Calculated properties

| Compound | Space group | System | Method | Remark | Result |
|---|---|---|---|---|---|
| In$_{2}$GeSiO$_{7}$ | Cm, No. 8 | H incorporated on the O sublattice (site 3 of 5), 1 in 21 | DFT-PBEsol | - | cell parameter a 6.599 Å; b-axis length 8.889 Å; c-axis lattice parameter 4.897 Å; average distance from the dopant site to its 2 nearest neighbors 1.896 Å; relative change in volume per atom 2.274 % |
| gold copper antimonide (AuCuSb) | Pmm2, No. 25 | neutral Au on the Cu site (12-fold site), 24-atom cell, from the pure elements | DFT-PBE | doubtful: it includes the strain energy of another functional's geometry | formation energy E$_{f}$ 0.34 eV |